{"formula": "bare Si(111), with adatoms and rest atoms (2×2)", "case": "C atom (bonded to O and 2 C, and to Si of the surface) of intact adsorbed acetylacetone (enol), coverage 0.65 per nm²", "xc": "r2SCAN ΔSCF on r2SCAN+rVV10 geometries", "remark": "the real surface's full reconstruction is left out; at best metastable, as a reacted form is lower", "E_B(C 1s) (adsorbate-free surface E_vac = 0, calibrated to one experimental line) [eV]": 290.62}
{"formula": "hydroxylated monoclinic ZrO2(-111), with 4.5 bridging OH per nm²", "case": "C atom (bonded to 3 H and C; one of 2 alike) of intact adsorbed Hf(MeCp)2Me(OMe), coverage 0.75 per nm²", "xc": "PBEsol ΔSCF on r2SCAN+rVV10 geometries", "remark": "its lab check passed, but had no case like this", "E_B(C 1s) (adsorbate-free surface E_vac = 0, calibrated to one experimental line) [eV]": 289.73}
{"formula": "amorphous HfO2 with 6.7 OH per nm²", "case": "C atom (in C6H17HfN2O; bonded to 3 H and N; one of 2 alike) of the adsorbed product of the step O-Hf(NEtMe)3* + H2O → O-Hf(NEtMe)2(OH)* + HNEtMe (earlier: Hf(NEtMe)4 binds at O-H and loses NEtMe as HNEtMe), coverage 0.84 per nm²", "xc": "PBEsol ΔSCF on r2SCAN+rVV10 geometries", "remark": "its lab check passed, but had no case like this; one small patch, and a learned potential made the glass; the product may have lower forms", "E_B(C 1s) (adsorbate-free surface E_vac = 0, calibrated to one experimental line) [eV]": 289.60}
{"formula": "hydroxylated wurtzite ZnO(10-10) slab with surface densities of 3.0 terminal OH, 3.0 bridging OH and 3.0 H2O per nm²", "case": "C atom (in C9H21O3Ti; bonded to 3 H and C; one of 6 alike) of the adsorbed product of the step O-H* + Ti(OiPr)4 → O-Ti(OiPr)3* + iPrOH, areal coverage of 0.75 per square nanometer", "xc": "PBEsol ΔSCF on r2SCAN+rVV10 geometries", "remark": "its lab check passed, but had no case like this; the product may have lower forms", "E_B(C 1s) (adsorbate-free surface E_vac = 0, calibrated to one experimental line) [eV]": 289.52}
{"formula": "β-Si3N4(0001):F,NH (6.0 and 6.0 nm⁻²)", "case": "C atom (in C4H10Al; bonded to 3 H and C; one of 2 alike) of reacted AlEt3 (split into C4H10AlF (with F from the slab, on F) and C2H5 (on Si)), areal coverage of 0.67 per square nanometer", "xc": "HSE06 ΔSCF on r2SCAN+rVV10 geometries", "remark": "its lab check passed, but had no case like this; other products may be lower", "E_B(C 1s) (adsorbate-free surface E_vac = 0, calibrated to one experimental line) [eV]": 289.84}
{"formula": "hydroxylated α-Al2O3 (0001) facet with bridge-bonded OH at a surface concentration of 15.3/nm²", "case": "C atom (in C8H17Cu2N2; bonded to 3 H and C; C-C 1.51 Å) of the adsorbed product of the step O-H* + [Cu(iPr-amd)]2 → O-Cu2(iPr-amd)* + HiPr-amd (iPr-amd = N,N'-diisopropylacetamidinato), areal coverage of 0.73 per square nanometer", "xc": "PBEsol ΔSCF on r2SCAN+rVV10 geometries", "remark": "its lab check passed, but had no case like this; the product may have lower forms", "E_B(C 1s) (adsorbate-free surface E_vac = 0, calibrated to one experimental line) [eV]": 289.82}
{"formula": "adsorbate-free Mo(110)", "case": "C atom (bonded to 2 H, N and C; one of 2 alike) of intact adsorbed SiH3(NEt2), areal coverage of 0.89 per square nanometer", "xc": "r2SCAN ΔSCF on r2SCAN+rVV10 geometries", "remark": "its lab check passed, but had no case like this; at best metastable, as a reacted form is lower", "BE(C 1s) relative to the Fermi edge with single-line experimental calibration [eV]": 285.55}
{"formula": "La2O3(0001) (hexagonal, hydroxylated, 10.0 OH/nm²)", "case": "C atom (in C2H5Zn; bonded to 2 H, C and Zn) of the adsorbed product of the step O-H* + ZnEt2 → O-ZnEt* + C2H6, areal coverage of 0.83 per square nanometer", "xc": "HSE06 ΔSCF on r2SCAN+rVV10 geometries", "remark": "its lab check passed, but had no case like this; one of several forms of this termination; the surface is metastable, as it has a lower form; the product may have lower forms; a little less sure, as it converged slowly", "E_B(C 1s) (adsorbate-free surface E_vac = 0, calibrated to one experimental line) [eV]": 287.48}
{"formula": "(101) surface of α-cristobalite SiO2 with a single-silanol density of 4.9 nm⁻²", "case": "C atom (in C8H17FeN2; bonded to 3 H and C; C-C 1.50 Å) of the adsorbed product of the step O-H* + Fe(iPr-amd)2 → O-Fe(iPr-amd)* + HiPr-amd (iPr-amd = N,N'-diisopropylacetamidinato), areal coverage of 0.61 per square nanometer", "xc": "r2SCAN ΔSCF on r2SCAN+rVV10 geometries", "remark": "its lab check passed, but had no case like this; the product may have lower forms; less sure, as electrons probably drifted into a level that the hole pulls down", "E_B(C 1s) (adsorbate-free surface E_vac = 0, calibrated to one experimental line) [eV]": 290.75}
{"formula": "clean, distorted cubic TaN(100) surface", "case": "C atom (bonded to 3 H and C) of intact adsorbed EtCOOH, areal coverage of 0.65 per square nanometer", "xc": "PBEsol ΔSCF on r2SCAN+rVV10 geometries", "remark": "its lab check passed, but had no case like this; the thin slab distorts; the surface is metastable, as it has a lower form; the slab is probably too thin, so it may be 0.4 eV off; at best metastable, as a reacted form is lower", "BE(C 1s) relative to the Fermi edge with single-line experimental calibration [eV]": 285.70}
{"formula": "adsorbate-free Ir(111)", "case": "C atom (bonded to 2 H, N and C; one of 4 alike) of intact adsorbed SiH2(NEt2)2, areal coverage of 0.63 per square nanometer", "xc": "PBEsol ΔSCF on r2SCAN+rVV10 geometries", "remark": "its lab check passed, but had no case like this; at best metastable, as a reacted form is lower", "BE(C 1s) relative to the Fermi edge with single-line experimental calibration [eV]": 284.90}
{"formula": "adsorbate-free Ta(110)", "case": "C atom (bonded to 3 H and Si; one of 3 alike) of intact adsorbed SiMe3(NMe2), areal coverage of 0.81 per square nanometer", "xc": "r2SCAN ΔSCF on r2SCAN+rVV10 geometries", "remark": "its lab check passed, but had no case like this; the hole is probably overscreened in this small cell; a charge-transfer final state, so the main line may lie higher", "BE(C 1s) relative to the Fermi edge with single-line experimental calibration [eV]": 285.31}
{"formula": "AlN(0001) surface with three F atoms per four surface Al atoms", "case": "C atom (bonded to 3 H and C) of intact adsorbed EtOH, areal coverage of 1.00 per square nanometer", "xc": "r2SCAN ΔSCF on r2SCAN+rVV10 geometries", "remark": "its lab check passed, but had no case like this; the slab has an unscreened polarization field; the slab's own field lowers the top's lines by roughly 0.55 eV against the substrate's; a bond of the surface opens", "E_B(C 1s) (adsorbate-free surface E_vac = 0, calibrated to one experimental line) [eV]": 290.72}
{"formula": "adsorbate-free W(110)", "case": "C atom (bonded to H, 2 C and Ru; C-C 1.44 to 1.51 Å, C-Ru 2.15 Å; one of 2 alike) of intact adsorbed (benzene)(1,3-cyclohexadiene)ruthenium, areal coverage of 0.88 per square nanometer", "xc": "PBEsol ΔSCF on r2SCAN+rVV10 geometries", "remark": "its lab check passed, but had no case like this; partly dissociated, with a bond stretched by over 18%", "BE(C 1s) relative to the Fermi edge with single-line experimental calibration [eV]": 284.00}
{"formula": "Ru(0001)-(2×2) with 0.25 ML of O in hcp sites", "case": "C atom (bonded to 2 H, N and C; C-N 1.46 Å, C-C 1.53 Å; one of 5 alike) of intact adsorbed Hf(NEt2)4, areal coverage of 0.57 per square nanometer", "xc": "PBEsol ΔSCF on r2SCAN+rVV10 geometries", "remark": "its lab check passed, but had no case like this; a charge-transfer final state, so the main line may lie higher", "BE(C 1s) relative to the Fermi edge with single-line experimental calibration [eV]": 285.47}
{"formula": "bare NiSi(010), in the setting Pnma, whose b is the shortest axis", "case": "C atom (bonded to 3 C) of intact adsorbed Ru(EtCp)2, coverage 0.44 per nm²", "xc": "r2SCAN ΔSCF on r2SCAN+rVV10 geometries", "remark": "its lab check passed, but had no case like this; the thin slab distorts; the surface is metastable, as it has a lower form; partly dissociated, with a bond stretched by over 18%", "BE(C 1s) relative to the Fermi edge with single-line experimental calibration [eV]": 284.05}
{"formula": "adsorbate-free Cu(111)", "case": "C atom (bonded to H, 2 C and Sc, and to Cu of the surface) of intact adsorbed ScCp3, areal coverage of 1.14 per square nanometer", "xc": "r2SCAN ΔSCF on r2SCAN+rVV10 geometries", "remark": "its lab check passed, but had no case like this; partly dissociated, with a bond stretched by over 18%", "BE(C 1s) relative to the Fermi edge with single-line experimental calibration [eV]": 284.15}
{"formula": "TaN(001)/monoclinic HfO2(001)/TaN(001)", "case": "added C atom (bonded to 1 Ta at 1.95 Å and 3 Hf at 2.19 to 2.37 Å; 2.2 Å into the monoclinic HfO2(001) from the electrode's outer plane) at C on O's site (2.2 Å into the monoclinic HfO2(001) from the electrode's outer plane) in a stack", "xc": "r2SCAN ΔSCF", "remark": "atoms' shifts narrowly missed their lab check; one small model of the interface; the stack has a lower, rebuilt form; the oxide's binding energies are probably too high", "C 1s XPS peak position in binding energy (E_F = 0, calibrated to one measured peak) [eV]": 281.72}
{"formula": "Si0.5Ge0.5(100)-(2×1), with one Cl on each dimer atom", "case": "C atom (bonded to 3 H and N; C-N 1.49 Å; one of 2 alike) of intact adsorbed Hf(NMe2)4, coverage 0.82 per nm²", "xc": "r2SCAN ΔSCF on r2SCAN+rVV10 geometries", "remark": "its lab check passed, but had no case like this; one random arrangement of the alloy; at best metastable, as a reacted form is lower", "E_B(C 1s) (adsorbate-free surface E_vac = 0, calibrated to one experimental line) [eV]": 291.08}
{"formula": "bare NiAl(110)", "case": "C atom (in a molecule with no bond to the surface; bonded to 3 C and Pt) of intact adsorbed Pt(MeCp)Me3, coverage 1.08 per nm²", "xc": "RPBE ΔSCF on r2SCAN+rVV10 geometries", "remark": "its lab check passed, but had no case like this; a charge-transfer final state, so the main line may lie higher", "BE(C 1s) relative to the Fermi edge with single-line experimental calibration [eV]": 285.02}